chlorinated monoclinic HfO2(-111), with 2.3 terminal Cl and 6.9 bridging Cl per nm², methoxo(methyl)bis(methylcyclopentadienyl)hafnium adsorbed, 1.31 nm² cell, gas at 10 Pa by transition-state theory on ωB97M-V//r2SCAN+rVV10 (remark: not checked against measurements; includes the strain of a crowded layer) -> log10(θ) at adsorption-desorption equilibrium for the intact molecule, 250 °C, reactions ignored -7.1